Compound & Symmetry & System & observed & Method & Remark & Static dielectric constant \\
\hline
Rb2LiIrBr6 & #164 & - & - & DFT (PBEsol) & - & 8 \\
RbAgCdTe2 & #119 & - & - & DFT (PBEsol) & doubtful & 14 \\
scheelite-type CaMoO4 & - & -1% strain applied along the [001] axis & unstrained CaMoO4 (I41/a): static permittivity = 9.5 (ceramic, microwave, sintered with Y2O3-Li2O aid at 775 C) & r2SCAN meta-GGA & - & 11 \\
Ba3Ti2O7 & #42 & -1.5% strain applied along the [010] axis & - & DFT (PBEsol) & - & 42 \\